Computed values

formula; method; remark; enthalpy of activation at 298 K (one step) [kJ/mol]; ΔS‡ (298 K, 1 bar), one step [J/(mol K)]
gas-phase reaction Ga(nPr)Cl2 → GaHCl2 + propene; PBE0-D3(BJ); the same calculation in ωB97M-V missed its lab check; 173.5; -16